Simulation summary

r²SCANh run on HgZn4Si5As10 in I-4 finished: formation energy = -0.25 eV atom⁻¹
DFT (r2SCAN) run on La4LuBiV6O24 in I-4m2 finished: formation energy = -3.07 eV atom⁻¹
DFT (r2SCAN) run on SrCdO2 in I41/amd finished: formation energy = -2.12 eV atom⁻¹
DFT (r2SCAN) run on KAsP2O7 in No. 15, NM calculation finished: formation energy = -2.11 eV atom⁻¹